Calculated properties

the gas-phase dissociative electron attachment e⁻ + InCl3(NCMe) → InCl2(NCMe) + Cl⁻, NCMe: acetonitrile
functional: PBE0-D3(BJ)//ωB97X-D3(BJ)
remark: not checked against measurements
0 K thermochemical threshold energy: 0.39 eV

dipolar dissociation (DD) channel e⁻ + MoClBr₄ → Br⁻ + [MoClBr₃]⁺ + e⁻ (gas phase)
functional: r2SCAN-D4//ωB97X-D3(BJ)
remark: not checked against measurements
0 K thermochemical threshold energy: 6.41 eV

gas-phase ion-pair formation e⁻ + Sc(vinyl)Cl2 → ScCl2⁺ + C2H3⁻ + e⁻
functional: r2SCAN-D4//ωB97X-D3(BJ)
remark: not checked against measurements
0 K thermochemical threshold energy: 9.93 eV

gas-phase electron-impact dissociative ionization e + HNO₃ → NO₂⁺ + OH + 2e, parent molecule: nitric acid
functional: ωB97M-V//ωB97X-D3(BJ)
0 K thermochemical threshold energy: 11.76 eV

the gas-phase dissociative electron attachment e⁻ + Ag(PF3) → Ag + PF3⁻
functional: B2GP-PLYP-D3(BJ)//ωB97X-D3(BJ)
remark: not checked against measurements
0 K thermochemical threshold energy: 0.44 eV

gas-phase ion-pair formation e⁻ + ZrCl2(NMe2)2 → ZrCl2(NMe2)⁺ + NMe2⁻ + e⁻
functional: B2GP-PLYP-D3(BJ)//ωB97X-D3(BJ)
remark: not checked against measurements
0 K thermochemical threshold energy: 10.21 eV

the gas-phase dissociative electron attachment e⁻ + ZnF(NH2) → Zn(NH2)⁻ + F
functional: PBE0-D3(BJ)//ωB97X-D3(BJ)
remark: not checked against measurements
0 K thermochemical threshold energy: 4.10 eV

I⁺ fragment ion production via e⁻ + CHFBrI → CHFBr + I⁺ + 2e⁻ in the gas phase
functional: B2GP-PLYP-D3(BJ)//ωB97X-D3(BJ)
remark: this method's mean absolute error is over its lab check's limit
0 K thermochemical threshold energy: 12.31 eV

the gas-phase ion-pair formation e⁻ + SiCl2(OtBu) → SiCl2⁻ + OtBu⁺ (rearranged) + e⁻
functional: PBE0-D3(BJ)//ωB97X-D3(BJ)
remark: not checked against measurements
0 K thermochemical threshold energy: 7.73 eV

the gas-phase dissociative electron attachment e⁻ + RhClBr → RhCl⁻ + Br
functional: B2GP-PLYP-D3(BJ)//ωB97X-D3(BJ)
remark: not checked against measurements
0 K thermochemical threshold energy: 1.08 eV

the gas-phase dissociative electron attachment e⁻ + C6F6 → C6F5⁻ + F, parent molecule: hexafluorobenzene
functional: B2GP-PLYP-D3(BJ)//ωB97X-D3(BJ)
remark: not checked against measurements
0 K thermochemical threshold energy: 2.00 eV

O-loss channel forming TeOBr⁻ in DEA to gaseous TeO₂Br
functional: CCSD(T)//ωB97X-D3(BJ)
remark: not checked against measurements; a ground state's spin is unsure
0 K thermochemical threshold energy: 0.17 eV

the gas-phase dissociative electron attachment e⁻ + CuCp(PF3) → CuCp + PF3⁻
functional: B2GP-PLYP-D3(BJ)//ωB97X-D3(BJ)
remark: not checked against measurements
0 K thermochemical threshold energy: 2.43 eV

electron-induced cleavage of a free CH₂CN molecule into neutral CN, the CH₂⁺ fragment ion and 2 outgoing electrons, parent molecule: cyanomethyl radical
functional: r2SCAN-D4//ωB97X-D3(BJ)
remark: not checked against measurements
0 K thermochemical threshold energy: 16.52 eV

gas-phase dissociative electron attachment e⁻ + MeNHNH2 → N2H3 + CH3⁻, parent molecule: methylhydrazine
functional: CCSD(T)//ωB97X-D3(BJ)
remark: not checked against measurements
0 K thermochemical threshold energy: 2.70 eV

Cl-loss channel forming NbCl₃(NCO)⁻ in DEA to gaseous NbCl₄(NCO)
functional: B2GP-PLYP-D3(BJ)//ωB97X-D3(BJ)
remark: not checked against measurements
0 K thermochemical threshold energy: 0.61 eV

dipolar dissociation (DD) channel e⁻ + ZrH₄ → H⁻ + [ZrH₃]⁺ + e⁻ (gas phase)
functional: CCSD(T)//ωB97X-D3(BJ)
remark: not checked against measurements
0 K thermochemical threshold energy: 9.78 eV

gas-phase dissociative ionization e⁻ + SnMeBr2 → SnBr2⁺ + CH3 + 2 e⁻
functional: r2SCAN-D4//ωB97X-D3(BJ)
remark: not checked against measurements
0 K thermochemical threshold energy: 10.31 eV

O⁺ fragment ion production via e⁻ + IrO₂I → IrOI + O⁺ + 2e⁻ in the gas phase
functional: B2GP-PLYP-D3(BJ)//ωB97X-D3(BJ)
remark: not checked against measurements; includes a large, rough spin-orbit shift; a ground state's spin is unsure
0 K thermochemical threshold energy: 19.28 eV

the gas-phase dissociative electron attachment e⁻ + InH2(OH) → InH(OH)⁻ + H
functional: r2SCAN-D4//ωB97X-D3(BJ)
remark: not checked against measurements
0 K thermochemical threshold energy: 1.18 eV

the gas-phase dissociative ionization e⁻ + TaF2(NH2) → TaF2 + NH2⁺ + 2 e⁻
functional: ωB97M-V//ωB97X-D3(BJ)
remark: not checked against measurements; a ground state's spin is unsure
0 K thermochemical threshold energy: 15.75 eV

gas-phase electron-impact dissociative ionization e + Ti(CF₃)Cl₃ → TiCl₃⁺ + CF₃ + 2e
functional: B2GP-PLYP-D3(BJ)//ωB97X-D3(BJ)
remark: not checked against measurements
0 K thermochemical threshold energy: 10.85 eV

gas-phase electron-impact dissociative ionization e + In(OAc)₂ → In(OAc)⁺ + OAc + 2e
functional: r2SCAN-D4//ωB97X-D3(BJ)
remark: not checked against measurements
0 K thermochemical threshold energy: 10.62 eV

gas-phase EI fragmentation WSF₄ + e⁻ → [WSF₃]⁺ + F + 2e⁻
functional: CCSD(T)//ωB97X-D3(BJ)
remark: not checked against measurements
0 K thermochemical threshold energy: 13.36 eV

gas-phase dissociative ionization e⁻ + SiH2(NHtBu)2 → SiH2(NHtBu)⁺ + NHtBu + 2 e⁻
functional: PBE0-D3(BJ)//ωB97X-D3(BJ)
remark: not checked against measurements
0 K thermochemical threshold energy: 10.36 eV

Cl-loss channel forming AlFCl⁻ in DEA to gaseous AlFCl₂
functional: PBE0-D3(BJ)//ωB97X-D3(BJ)
remark: not checked against measurements
0 K thermochemical threshold energy: 2.74 eV

gas-phase dissociative electron attachment e⁻ + SeMe(SiH3) → SeMe⁻ + SiH3
functional: ωB97M-V//ωB97X-D3(BJ)
remark: not checked against measurements
0 K thermochemical threshold energy: 1.45 eV

H⁻ + Ti channel in DEA to gaseous TiH
functional: B2GP-PLYP-D3(BJ)//ωB97X-D3(BJ)
remark: not checked against measurements; a ground state's spin is unsure
0 K thermochemical threshold energy: 1.59 eV

gas-phase dissociative ionization e⁻ + NiCp(allyl) → Ni(allyl) + Cp⁺ + 2 e⁻
functional: r2SCAN-D4//ωB97X-D3(BJ)
remark: not checked against measurements
0 K thermochemical threshold energy: 12.39 eV

gas-phase dissociative ionization e⁻ + C7F8 → C7F7⁺ (SMILES F[C](F)c1c(F)c(F)c(F)c(F)c1F) + F + 2 e⁻, parent molecule: octafluorotoluene
functional: ωB97M-V//ωB97X-D3(BJ)
0 K thermochemical threshold energy: 12.54 eV

gas-phase negative-ion formation process SbF + e⁻ → F + Sb⁻
functional: r2SCAN-D4//ωB97X-D3(BJ)
remark: not checked against measurements
0 K thermochemical threshold energy: 3.13 eV

gas-phase dissociative ionization e⁻ + ZnCl(acac) → ZnCl + acac⁺ (rearranged) + 2 e⁻, acac: acetylacetonato
functional: r2SCAN-D4//ωB97X-D3(BJ)
remark: not checked against measurements
0 K thermochemical threshold energy: 12.49 eV